Calculated properties

According to PBEsol, a kink in the [-111]-directed step bounding the (211) terrace of tungsten [Im-3m] (calculated on vicinal (15 7 10) with 11.7 Å wide terraces and a kink–kink distance of 8.2 Å, no reconstruction) has a reduction in kink energy due to relaxation of 199 meV and a number of extra broken bonds per kink relative to the straight step (3.28 Å cutoff) of 1.33.